compound, symmetry, method, result
Ag3MnPd3O8, C2/m, r2SCAN, volume 13.6 Å³ per atom
Ca₂MgIrO₆, P2₁/c, r2SCAN, cohesive energy with spin-orbit coupling 5.26 eV/atom
ScHfCuZn, P4mm, r2SCAN, resistivity times mean free path along worst axis 16.9 ×10⁻¹⁶ Ω m²
CsLu(SeO4)2, P-3, r2SCAN, distance to the next valence band 0.00 eV